Computed values

With HSE, we obtain for W₆RuCo intermetallic in No. 200 a calculated bandgap of 0.00 eV.
With HISS+SOC, we obtain for vanadium hafnium molybdenum carbide (VHfMoC₃) in No. 164 a calculated bandgap of 0.00 eV.
With r2SCAN+D3(BJ), we obtain for sulphur dioxide in No. 19 (applied [001]–[010] shear of +3%) a calculated bandgap of 2.90 eV.
Calculations on CaCu₂S₄Si in No. 121 (+1.6% uniaxial deformation along [100]) with QSGW yield a calculated bandgap of 3.64 eV.